Relaxed structures from a DFT study of these cases:
- MoO2Cl2 adsorbed on a full inhibitor layer of (dimethylamino)trimethylsilane (bound by SiMe3(NMe2) → SiC3H9* + C2H6N*; 1.1 per nm²) on Ru(0001), with a quarter layer of O in hcp hollows (2×2)
- the reaction MoO2Cl2 → MoO2Cl* + Cl* at a full inhibitor layer of (dimethylamino)trimethylsilane (bound by SiMe3(NMe2) → SiC3H9* + C2H6N*; 1.1 per nm²) on Ru(0001), with a quarter layer of O in hcp hollows (2×2)
- MoO2Cl2 adsorbed on a full inhibitor layer of (dimethylamino)trimethylsilane (bound by SiMe3(NMe2) → SiC3H9* + C2H6N*; 1.1 per nm²), less one molecule per cell, on Ru(0001), with a quarter layer of O in hcp hollows (2×2)
- the reaction MoO2Cl2 → MoO2Cl* + Cl* at a full inhibitor layer of (dimethylamino)trimethylsilane (bound by SiMe3(NMe2) → SiC3H9* + C2H6N*; 1.1 per nm²), less one molecule per cell, on Ru(0001), with a quarter layer of O in hcp hollows (2×2)

They can include metastable forms and reference structures, such as a clean host or a free molecule. Learned potentials proposed many of the starting structures, and made any amorphous part.

A slab (C5Cl2H15MoNO9Ru112Si), relaxed in r2SCAN+rVV10 with the first 56 atoms held:
146
Lattice="14.2712 0 0 -7.1356 12.3592 0 0 0 25" pbc="T T F"
Ru 4.077 0.589 6
Ru 11.213 0.589 6
Ru -0.51 1.471 6
Ru 6.626 1.471 6
Ru 2.039 2.354 6
Ru 9.174 2.354 6
Ru 4.587 3.237 6
Ru 11.723 3.237 6
Ru 0 4.12 6
Ru 7.136 4.12 6
Ru 2.548 5.003 6
Ru 9.684 5.003 6
Ru -2.039 5.885 6
Ru 5.097 5.885 6
Ru 0.51 6.768 6
Ru 7.645 6.768 6
Ru -4.078 7.651 6
Ru 3.058 7.651 6
Ru -1.529 8.534 6
Ru 5.607 8.534 6
Ru 1.019 9.417 6
Ru 8.155 9.417 6
Ru -3.568 10.299 6
Ru 3.568 10.299 6
Ru -1.019 11.182 6
Ru 6.116 11.182 6
Ru -5.606 12.065 6
Ru 1.529 12.065 6
Ru 5.606 0.294 8.126
Ru 12.742 0.294 8.126
Ru 1.019 1.177 8.126
Ru 8.155 1.177 8.126
Ru 3.568 2.06 8.126
Ru 10.703 2.06 8.126
Ru -1.019 2.943 8.126
Ru 6.116 2.943 8.126
Ru 1.529 3.826 8.126
Ru 8.665 3.826 8.126
Ru 4.078 4.708 8.126
Ru 11.213 4.708 8.126
Ru -0.51 5.591 8.126
Ru 6.626 5.591 8.126
Ru 2.039 6.474 8.126
Ru 9.174 6.474 8.126
Ru -2.549 7.357 8.126
Ru 4.587 7.357 8.126
Ru 0 8.239 8.126
Ru 7.136 8.239 8.126
Ru -4.587 9.122 8.126
Ru 2.548 9.122 8.126
Ru -2.039 10.005 8.126
Ru 5.097 10.005 8.126
Ru 0.51 10.888 8.126
Ru 7.645 10.888 8.126
Ru -4.077 11.771 8.126
Ru 3.058 11.771 8.126
Ru 4.079 0.59 10.212
Ru 11.222 0.611 10.248
Ru 9.184 2.358 10.232
Ru 0.005 4.088 10.193
Ru -2.059 5.912 10.232
Ru 5.086 5.894 10.223
Ru 0.506 6.798 10.237
Ru -4.075 7.651 10.246
Ru 1.02 9.413 10.241
Ru 3.566 10.272 10.244
Ru 6.121 11.179 10.243
Ru 6.639 1.442 10.276
Ru -0.519 1.477 10.258
Ru 2.051 2.358 10.275
Ru 4.554 3.24 10.286
Ru 11.728 3.21 10.262
Ru 7.163 4.157 10.272
Ru 2.552 4.971 10.267
Ru 9.661 4.991 10.277
Ru 7.632 6.758 10.27
Ru 3.078 7.662 10.285
Ru -1.526 8.51 10.282
Ru 5.593 8.526 10.262
Ru 8.166 9.433 10.257
Ru -3.592 10.306 10.282
Ru -1.001 11.199 10.285
Ru -5.602 12.056 10.263
Ru 1.508 12.068 10.277
Ru -0.495 5.528 12.169
Ru 12.729 0.283 12.325
Ru 0.976 1.154 12.284
Ru -1.05 2.916 12.34
Ru 6.108 2.939 12.267
Ru 11.239 4.704 12.316
Ru 2.02 6.456 12.316
Ru 9.141 6.476 12.316
Ru 7.115 8.299 12.279
Ru -2.043 10.026 12.284
Ru 5.079 10.012 12.332
Ru 7.71 10.875 12.313
Ru 3.119 11.762 12.277
Ru 5.7 0.276 12.366
Ru 8.112 1.098 12.36
Ru 3.523 2.14 12.375
Ru 10.788 2.06 12.358
Ru 1.577 3.801 12.37
Ru 4 4.643 12.361
Ru 6.7 5.582 12.45
Ru -2.443 7.351 12.395
Ru 4.558 7.451 12.367
Ru -0.065 8.181 12.389
Ru 2.627 9.097 12.357
Ru -4.623 9.229 12.365
Ru 0.485 10.975 12.374
Ru -4.138 11.722 12.367
Ru 8.619 3.922 12.452
O 4.08 0.601 13.503
O 9.207 2.29 13.514
O 5.006 5.901 13.52
O -4.103 7.702 13.501
O 1.052 9.452 13.501
O -0.029 4.256 13.792
O 4.596 11.48 13.843
N 7.554 4.657 14.127
O -1.133 7.422 14.13
H 6.388 2.794 14.191
Cl 11.438 4.839 14.737
H 8.788 6.278 14.739
Cl 1.803 6.48 14.744
C 6.714 3.676 14.809
Mo -0.554 5.794 14.912
H 5.816 4.143 15.224
C 8.128 5.523 15.165
Si 4.65 11.494 15.529
H 11.971 1.595 15.65
H 7.286 3.181 15.603
H 6.711 10.137 15.586
H 7.092 11.862 15.591
H 10.28 1.09 15.668
H 7.319 6.03 15.703
H 3.755 9.2 15.718
H 2.449 10.385 15.721
H 8.71 4.923 15.872
C 11.278 0.846 16.044
C 6.409 11.107 15.992
C 3.459 10.185 16.09
O -0.534 5.676 16.588
H 11.264 0.946 17.133
H 6.544 11.076 17.076
H 3.414 10.13 17.181

A slab (C5Cl2H15MoNO9Ru112Si), relaxed in r2SCAN+rVV10 with the first 56 atoms held:
146
Lattice="14.2712 0 0 -7.1356 12.3592 0 0 0 25" pbc="T T F"
Ru 4.077 0.589 6
Ru 11.213 0.589 6
Ru -0.51 1.471 6
Ru 6.626 1.471 6
Ru 2.039 2.354 6
Ru 9.174 2.354 6
Ru 4.587 3.237 6
Ru 11.723 3.237 6
Ru 0 4.12 6
Ru 7.136 4.12 6
Ru 2.548 5.003 6
Ru 9.684 5.003 6
Ru -2.039 5.885 6
Ru 5.097 5.885 6
Ru 0.51 6.768 6
Ru 7.645 6.768 6
Ru -4.078 7.651 6
Ru 3.058 7.651 6
Ru -1.529 8.534 6
Ru 5.607 8.534 6
Ru 1.019 9.417 6
Ru 8.155 9.417 6
Ru -3.568 10.299 6
Ru 3.568 10.299 6
Ru -1.019 11.182 6
Ru 6.116 11.182 6
Ru -5.606 12.065 6
Ru 1.529 12.065 6
Ru 5.606 0.294 8.126
Ru 12.742 0.294 8.126
Ru 1.019 1.177 8.126
Ru 8.155 1.177 8.126
Ru 3.568 2.06 8.126
Ru 10.703 2.06 8.126
Ru -1.019 2.943 8.126
Ru 6.116 2.943 8.126
Ru 1.529 3.826 8.126
Ru 8.665 3.826 8.126
Ru 4.078 4.708 8.126
Ru 11.213 4.708 8.126
Ru -0.51 5.591 8.126
Ru 6.626 5.591 8.126
Ru 2.039 6.474 8.126
Ru 9.174 6.474 8.126
Ru -2.549 7.357 8.126
Ru 4.587 7.357 8.126
Ru 0 8.239 8.126
Ru 7.136 8.239 8.126
Ru -4.587 9.122 8.126
Ru 2.548 9.122 8.126
Ru -2.039 10.005 8.126
Ru 5.097 10.005 8.126
Ru 0.51 10.888 8.126
Ru 7.645 10.888 8.126
Ru -4.077 11.771 8.126
Ru 3.058 11.771 8.126
Ru 4.08 0.587 10.208
Ru 9.184 2.351 10.226
Ru 0.006 4.131 10.217
Ru 5.102 5.883 10.239
Ru -4.074 7.655 10.234
Ru 5.595 8.53 10.238
Ru 1.003 9.406 10.238
Ru 3.556 10.285 10.23
Ru 11.221 0.61 10.272
Ru 6.642 1.439 10.271
Ru -0.529 1.482 10.253
Ru 2.049 2.356 10.28
Ru 4.561 3.241 10.27
Ru 11.728 3.207 10.266
Ru 7.169 4.159 10.267
Ru 2.565 4.973 10.262
Ru 9.662 4.986 10.274
Ru -2.016 5.906 10.259
Ru 0.482 6.765 10.274
Ru 7.628 6.752 10.262
Ru 3.067 7.662 10.265
Ru -1.531 8.504 10.27
Ru 8.169 9.435 10.252
Ru -3.587 10.311 10.272
Ru -1.002 11.206 10.278
Ru 6.116 11.196 10.263
Ru -5.604 12.058 10.263
Ru 1.506 12.056 10.278
Ru 1.047 1.153 12.344
Ru 6.119 2.936 12.258
Ru 1.658 3.803 12.346
Ru 11.231 4.706 12.295
Ru 2.02 6.447 12.269
Ru 9.134 6.471 12.299
Ru -0.036 8.194 12.344
Ru 7.138 8.288 12.27
Ru -4.635 9.249 12.349
Ru -2.039 9.995 12.272
Ru 5.075 9.959 12.276
Ru 7.687 10.844 12.29
Ru 3.065 11.768 12.268
Ru 12.661 0.237 12.401
Ru 5.701 0.268 12.367
Ru 8.105 1.088 12.362
Ru 3.554 2.14 12.359
Ru 10.751 2.053 12.36
Ru -1.068 2.89 12.371
Ru 4.019 4.642 12.354
Ru -0.519 5.662 12.422
Ru -2.46 7.36 12.423
Ru 4.566 7.416 12.358
Ru 2.629 9.1 12.36
Ru 0.473 10.967 12.379
Ru -4.125 11.711 12.355
Ru 8.633 3.908 12.451
Ru 6.715 5.576 12.469
O 4.087 0.589 13.498
O 9.181 2.28 13.539
O 0.114 4.079 13.518
O 5.033 5.864 13.544
O -4.151 7.743 13.479
O 0.992 9.422 13.52
O 4.1 8.893 13.884
N 7.609 4.636 14.131
H 6.278 2.887 14.211
Cl -2.179 5.76 14.331
O 1.028 1.261 14.437
Mo -0.721 1.529 14.475
O 5.644 12.28 14.453
H 8.919 6.208 14.717
C 6.77 3.674 14.84
C 8.333 5.401 15.155
H 5.961 4.187 15.369
H 1.881 7.517 15.424
H 7.375 3.087 15.539
H 3.306 6.464 15.532
Si 3.946 8.847 15.562
H 2.181 10.556 15.639
H 9.014 4.736 15.698
H 6.127 7.739 15.705
H 3.796 11.295 15.718
H 7.621 5.838 15.864
C 2.852 7.384 15.912
H 6.295 9.492 15.891
Cl 12.603 2.769 16.139
C 3.182 10.46 16.066
C 5.688 8.627 16.171
H 2.666 7.252 16.981
H 3.093 10.54 17.153
H 5.745 8.506 17.255

A slab (C5Cl2H15MoNO9Ru112Si), relaxed in r2SCAN+rVV10 with the first 56 atoms held:
146
Lattice="14.2712 0 0 -7.1356 12.3592 0 0 0 25" pbc="T T F"
Ru 4.077 0.589 6
Ru 11.213 0.589 6
Ru -0.51 1.471 6
Ru 6.626 1.471 6
Ru 2.039 2.354 6
Ru 9.174 2.354 6
Ru 4.587 3.237 6
Ru 11.723 3.237 6
Ru 0 4.12 6
Ru 7.136 4.12 6
Ru 2.548 5.003 6
Ru 9.684 5.003 6
Ru -2.039 5.885 6
Ru 5.097 5.885 6
Ru 0.51 6.768 6
Ru 7.645 6.768 6
Ru -4.078 7.651 6
Ru 3.058 7.651 6
Ru -1.529 8.534 6
Ru 5.607 8.534 6
Ru 1.019 9.417 6
Ru 8.155 9.417 6
Ru -3.568 10.299 6
Ru 3.568 10.299 6
Ru -1.019 11.182 6
Ru 6.116 11.182 6
Ru -5.606 12.065 6
Ru 1.529 12.065 6
Ru 5.606 0.294 8.126
Ru 12.742 0.294 8.126
Ru 1.019 1.177 8.126
Ru 8.155 1.177 8.126
Ru 3.568 2.06 8.126
Ru 10.703 2.06 8.126
Ru -1.019 2.943 8.126
Ru 6.116 2.943 8.126
Ru 1.529 3.826 8.126
Ru 8.665 3.826 8.126
Ru 4.078 4.708 8.126
Ru 11.213 4.708 8.126
Ru -0.51 5.591 8.126
Ru 6.626 5.591 8.126
Ru 2.039 6.474 8.126
Ru 9.174 6.474 8.126
Ru -2.549 7.357 8.126
Ru 4.587 7.357 8.126
Ru 0 8.239 8.126
Ru 7.136 8.239 8.126
Ru -4.587 9.122 8.126
Ru 2.548 9.122 8.126
Ru -2.039 10.005 8.126
Ru 5.097 10.005 8.126
Ru 0.51 10.888 8.126
Ru 7.645 10.888 8.126
Ru -4.077 11.771 8.126
Ru 3.058 11.771 8.126
Ru 4.079 0.591 10.212
Ru 11.222 0.611 10.249
Ru 9.184 2.358 10.231
Ru 0.006 4.088 10.193
Ru -2.059 5.912 10.232
Ru 5.087 5.894 10.223
Ru 0.506 6.797 10.237
Ru -4.075 7.651 10.246
Ru 1.02 9.414 10.241
Ru 3.566 10.273 10.244
Ru 6.121 11.179 10.243
Ru 6.638 1.442 10.275
Ru -0.52 1.477 10.258
Ru 2.05 2.358 10.274
Ru 4.554 3.24 10.286
Ru 11.728 3.21 10.262
Ru 7.164 4.157 10.272
Ru 2.553 4.971 10.267
Ru 9.661 4.991 10.277
Ru 7.632 6.759 10.27
Ru 3.078 7.663 10.284
Ru -1.526 8.51 10.281
Ru 5.593 8.526 10.262
Ru 8.166 9.434 10.257
Ru -3.592 10.306 10.282
Ru -1.001 11.2 10.285
Ru -5.602 12.056 10.263
Ru 1.507 12.068 10.277
Ru -0.495 5.529 12.17
Ru 12.729 0.283 12.326
Ru 0.976 1.154 12.284
Ru -1.05 2.916 12.34
Ru 6.108 2.939 12.267
Ru 11.239 4.704 12.316
Ru 2.021 6.457 12.315
Ru 9.141 6.475 12.316
Ru 7.115 8.299 12.278
Ru -2.043 10.026 12.284
Ru 5.079 10.012 12.332
Ru 7.709 10.875 12.313
Ru 3.119 11.761 12.277
Ru 5.699 0.277 12.366
Ru 8.112 1.098 12.359
Ru 3.523 2.14 12.375
Ru 10.787 2.06 12.358
Ru 1.577 3.802 12.371
Ru 4.001 4.643 12.361
Ru 6.7 5.583 12.45
Ru -2.444 7.351 12.393
Ru 4.558 7.451 12.366
Ru -0.065 8.181 12.389
Ru 2.626 9.097 12.356
Ru -4.623 9.229 12.365
Ru 0.484 10.977 12.373
Ru -4.139 11.723 12.367
Ru 8.619 3.923 12.453
O 4.079 0.602 13.503
O 9.206 2.29 13.513
O 5.007 5.902 13.52
O -4.103 7.701 13.5
O 1.051 9.453 13.501
O -0.024 4.258 13.792
O 4.593 11.475 13.843
N 7.555 4.655 14.127
O -1.128 7.424 14.131
H 6.397 2.789 14.19
Cl 11.443 4.844 14.737
H 8.784 6.281 14.741
Cl 1.81 6.484 14.745
C 6.715 3.673 14.809
Mo -0.546 5.797 14.914
H 5.817 4.14 15.221
C 8.131 5.519 15.165
Si 4.613 11.46 15.53
H 7.286 3.182 15.605
H 2.553 10.092 15.646
H 6.813 10.342 15.606
H 10.027 0.866 15.675
H 11.647 1.565 15.7
H 7.321 6.019 15.71
H 3.994 9.075 15.682
H 6.996 12.099 15.651
H 8.719 4.918 15.867
C 3.568 10.015 16.046
C 6.395 11.263 16.022
C 11.04 0.732 16.066
O -0.531 5.675 16.589
H 3.494 9.948 17.135
H 6.51 11.223 17.108
H 10.995 0.805 17.156

A slab (C5Cl2H15MoNO9Ru112Si, net moment 0.6 μB), relaxed in r2SCAN+rVV10 with the first 56 atoms held:
146
Lattice="14.2712 0 0 -7.1356 12.3592 0 0 0 25" pbc="T T F"
Ru 4.077 0.589 6
Ru 11.213 0.589 6
Ru -0.51 1.471 6
Ru 6.626 1.471 6
Ru 2.039 2.354 6
Ru 9.174 2.354 6
Ru 4.587 3.237 6
Ru 11.723 3.237 6
Ru 0 4.12 6
Ru 7.136 4.12 6
Ru 2.548 5.003 6
Ru 9.684 5.003 6
Ru -2.039 5.885 6
Ru 5.097 5.885 6
Ru 0.51 6.768 6
Ru 7.645 6.768 6
Ru -4.078 7.651 6
Ru 3.058 7.651 6
Ru -1.529 8.534 6
Ru 5.607 8.534 6
Ru 1.019 9.417 6
Ru 8.155 9.417 6
Ru -3.568 10.299 6
Ru 3.568 10.299 6
Ru -1.019 11.182 6
Ru 6.116 11.182 6
Ru -5.606 12.065 6
Ru 1.529 12.065 6
Ru 5.606 0.294 8.126
Ru 12.742 0.294 8.126
Ru 1.019 1.177 8.126
Ru 8.155 1.177 8.126
Ru 3.568 2.06 8.126
Ru 10.703 2.06 8.126
Ru -1.019 2.943 8.126
Ru 6.116 2.943 8.126
Ru 1.529 3.826 8.126
Ru 8.665 3.826 8.126
Ru 4.078 4.708 8.126
Ru 11.213 4.708 8.126
Ru -0.51 5.591 8.126
Ru 6.626 5.591 8.126
Ru 2.039 6.474 8.126
Ru 9.174 6.474 8.126
Ru -2.549 7.357 8.126
Ru 4.587 7.357 8.126
Ru 0 8.239 8.126
Ru 7.136 8.239 8.126
Ru -4.587 9.122 8.126
Ru 2.548 9.122 8.126
Ru -2.039 10.005 8.126
Ru 5.097 10.005 8.126
Ru 0.51 10.888 8.126
Ru 7.645 10.888 8.126
Ru -4.077 11.771 8.126
Ru 3.058 11.771 8.126
Ru 4.079 0.59 10.212
Ru 11.222 0.611 10.248
Ru 9.185 2.358 10.232
Ru 0.005 4.09 10.191
Ru -2.057 5.912 10.232
Ru 5.087 5.893 10.224
Ru 0.505 6.796 10.238
Ru -4.077 7.65 10.246
Ru 1.022 9.414 10.241
Ru 3.566 10.272 10.244
Ru 6.122 11.18 10.243
Ru 6.638 1.441 10.275
Ru -0.522 1.476 10.26
Ru 2.052 2.358 10.276
Ru 4.554 3.24 10.286
Ru 11.727 3.209 10.262
Ru 7.164 4.157 10.272
Ru 2.554 4.971 10.267
Ru 9.661 4.991 10.277
Ru 7.632 6.758 10.27
Ru 3.078 7.663 10.284
Ru -1.526 8.509 10.282
Ru 5.593 8.525 10.262
Ru 8.166 9.433 10.256
Ru -3.591 10.305 10.282
Ru -1.001 11.199 10.285
Ru -5.602 12.056 10.263
Ru 1.507 12.068 10.277
Ru -0.496 5.529 12.172
Ru 12.729 0.282 12.326
Ru 0.977 1.151 12.285
Ru -1.047 2.915 12.338
Ru 6.108 2.938 12.267
Ru 11.238 4.703 12.312
Ru 2.022 6.456 12.312
Ru 9.14 6.475 12.316
Ru 7.115 8.299 12.278
Ru -2.043 10.025 12.285
Ru 5.078 10.011 12.331
Ru 7.71 10.875 12.312
Ru 3.119 11.761 12.277
Ru 5.7 0.276 12.366
Ru 8.112 1.098 12.36
Ru 3.523 2.14 12.375
Ru 10.788 2.058 12.359
Ru 1.578 3.799 12.37
Ru 4.001 4.642 12.362
Ru 6.7 5.582 12.45
Ru -2.439 7.35 12.397
Ru 4.558 7.451 12.367
Ru -0.068 8.178 12.392
Ru 2.628 9.097 12.357
Ru -4.623 9.229 12.364
Ru 0.485 10.976 12.373
Ru -4.138 11.722 12.367
Ru 8.619 3.922 12.453
O 4.08 0.601 13.503
O 9.207 2.289 13.514
O 5.007 5.901 13.52
O -4.103 7.699 13.498
O 1.053 9.45 13.498
O -0.026 4.246 13.779
O 4.593 11.476 13.843
N 7.556 4.656 14.128
O -1.14 7.451 14.123
H 6.391 2.794 14.192
Cl 11.438 4.832 14.74
H 8.79 6.279 14.74
C 6.716 3.675 14.811
Cl 1.817 6.477 14.751
Mo -0.552 5.809 14.912
H 5.821 4.144 15.229
C 8.13 5.522 15.165
Si 4.629 11.479 15.53
H 7.289 3.18 15.604
H 6.687 10.119 15.613
H 7.071 11.843 15.606
H 10.249 1.067 15.676
H 11.938 1.58 15.657
H 7.32 6.029 15.703
H 3.743 9.181 15.695
H 2.43 10.357 15.698
H 8.712 4.922 15.872
C 6.384 11.093 16.008
C 11.248 0.827 16.051
C 3.438 10.162 16.072
O -0.539 5.684 16.587
H 11.235 0.923 17.139
H 6.51 11.07 17.093
H 3.386 10.098 17.162

A slab (C5Cl2H15MoNO9Ru112Si), relaxed in r2SCAN+rVV10 with the first 56 atoms held:
146
Lattice="14.2712 0 0 -7.1356 12.3592 0 0 0 25" pbc="T T F"
Ru 4.077 0.589 6
Ru 11.213 0.589 6
Ru -0.51 1.471 6
Ru 6.626 1.471 6
Ru 2.039 2.354 6
Ru 9.174 2.354 6
Ru 4.587 3.237 6
Ru 11.723 3.237 6
Ru 0 4.12 6
Ru 7.136 4.12 6
Ru 2.548 5.003 6
Ru 9.684 5.003 6
Ru -2.039 5.885 6
Ru 5.097 5.885 6
Ru 0.51 6.768 6
Ru 7.645 6.768 6
Ru -4.078 7.651 6
Ru 3.058 7.651 6
Ru -1.529 8.534 6
Ru 5.607 8.534 6
Ru 1.019 9.417 6
Ru 8.155 9.417 6
Ru -3.568 10.299 6
Ru 3.568 10.299 6
Ru -1.019 11.182 6
Ru 6.116 11.182 6
Ru -5.606 12.065 6
Ru 1.529 12.065 6
Ru 5.606 0.294 8.126
Ru 12.742 0.294 8.126
Ru 1.019 1.177 8.126
Ru 8.155 1.177 8.126
Ru 3.568 2.06 8.126
Ru 10.703 2.06 8.126
Ru -1.019 2.943 8.126
Ru 6.116 2.943 8.126
Ru 1.529 3.826 8.126
Ru 8.665 3.826 8.126
Ru 4.078 4.708 8.126
Ru 11.213 4.708 8.126
Ru -0.51 5.591 8.126
Ru 6.626 5.591 8.126
Ru 2.039 6.474 8.126
Ru 9.174 6.474 8.126
Ru -2.549 7.357 8.126
Ru 4.587 7.357 8.126
Ru 0 8.239 8.126
Ru 7.136 8.239 8.126
Ru -4.587 9.122 8.126
Ru 2.548 9.122 8.126
Ru -2.039 10.005 8.126
Ru 5.097 10.005 8.126
Ru 0.51 10.888 8.126
Ru 7.645 10.888 8.126
Ru -4.077 11.771 8.126
Ru 3.058 11.771 8.126
Ru 4.078 0.59 10.231
Ru 11.223 0.616 10.242
Ru 9.173 2.343 10.228
Ru -0.011 4.115 10.217
Ru 5.095 5.894 10.219
Ru -4.069 7.635 10.209
Ru 1.023 9.415 10.227
Ru 3.567 10.269 10.236
Ru 6.129 11.177 10.245
Ru 6.633 1.441 10.273
Ru -0.524 1.487 10.26
Ru 2.042 2.373 10.278
Ru 4.552 3.244 10.265
Ru 11.734 3.214 10.273
Ru 7.163 4.154 10.267
Ru 2.55 4.975 10.272
Ru 9.657 4.979 10.263
Ru -2.017 5.905 10.271
Ru 0.48 6.766 10.269
Ru 7.633 6.757 10.277
Ru 3.084 7.662 10.271
Ru -1.532 8.502 10.274
Ru 5.606 8.525 10.28
Ru 8.174 9.425 10.257
Ru -3.595 10.3 10.267
Ru -0.996 11.199 10.27
Ru -5.596 12.049 10.269
Ru 1.509 12.05 10.278
Ru 12.691 0.311 12.316
Ru 8.13 1.121 12.34
Ru 0.989 1.176 12.273
Ru 6.105 2.929 12.256
Ru 11.21 4.706 12.268
Ru 9.167 6.441 12.301
Ru 2.032 6.473 12.268
Ru 2.64 9.066 12.341
Ru -2.039 10.003 12.3
Ru 5.03 10.005 12.308
Ru -4.124 11.747 12.34
Ru 3.123 11.757 12.263
Ru 5.688 0.286 12.408
Ru 10.763 2.075 12.363
Ru 3.505 2.173 12.353
Ru -1.1 2.865 12.369
Ru 1.604 3.815 12.374
Ru 4.002 4.654 12.354
Ru -0.551 5.662 12.369
Ru -2.462 7.335 12.373
Ru 4.552 7.436 12.363
Ru -0.059 8.138 12.353
Ru 7.112 8.228 12.355
Ru -4.569 9.176 12.378
Ru 0.505 10.943 12.422
Ru 7.658 10.98 12.388
Ru 8.624 3.899 12.466
Ru 6.713 5.56 12.453
O 4.001 0.662 13.485
O -0.023 4.107 13.497
O 5.017 5.9 13.527
O 1.088 9.307 13.484
O 9.195 2.284 13.558
O -4.049 7.607 13.558
O 4.559 11.479 13.853
N 7.578 4.621 14.133
H 6.025 3.055 14.194
Cl -1.115 11.052 14.325
O 7.242 8.221 14.446
O 7.405 11.067 14.441
Mo 8.385 9.579 14.465
H 8.995 6.083 14.741
C 6.723 3.664 14.829
C 8.303 5.362 15.172
H 9.311 0.462 15.32
H 7.327 2.937 15.382
H 1.886 11.075 15.396
H 6.042 4.192 15.504
Si 4.312 11.577 15.525
H 12.17 1.569 15.638
H 4.288 9.121 15.721
H 8.874 4.656 15.787
H 7.593 5.906 15.803
C 2.496 11.89 15.795
H 13.526 0.478 15.961
C 12.463 0.644 16.144
Cl -4.333 9.721 16.128
H 5.853 9.755 16.231
C 4.778 9.936 16.262
H 2.284 11.967 16.866
H 12.316 0.791 17.218
H 4.455 9.883 17.305
